Simulation summary

| Compound | Space group | Theory | Incompressibility [GPa] |
|---|---|---|---|
| BrClLi2 | P4/mmm | LDA | 36 |
| Co2IrPdSi8 | P2/m | MACE-MPA-0 (machine-learned potential) | 172 |
| AlGaTe2 | P3m1 | PET-MAD-S 1.6+D3(BJ) (machine-learned potential) | 24 |
| BiSbTe3 | R3m | PET-OMat-S+D3(BJ) (machine-learned potential) | 35 |
| Sb4Se3TeS2 | Pm | PBE+D3(BJ) | 37 |
| CdGaInSe4 | I-4 | SevenNet-l3i5 (machine-learned potential) | 30 |
| Mg2O5Zn3 | I-4m2 | SevenNet-l3i5 (machine-learned potential) | 125 |
| In3NiPd | P3m1 | PBEsol | 110 |
| HgSSe7Zn7 | Pm | Stillinger-Weber (force field) | 69 |
| Cd3HgS2Te2 | Cm | Stillinger-Weber (force field) | 51 |
| Al2CoNi | P4/mmm | PET-OMat-S (machine-learned potential) | 163 |
| GePtSiZr | Pmm2 | MACE-MPA-0 (machine-learned potential) | 125 |